compound; case; functional; remark; transition level above valence band of Si (0/-1) [eV]
an N dangling bond (backed by two Si) near the interface of Si3N4 on Si(001); 4.1 Å into the amorphous Si3N4 from interface 2; TASK; "one site in one model; one charge is only metastable; the glass itself may hold the carrier; the same calculation in HSE06 missed its lab check"; -0.64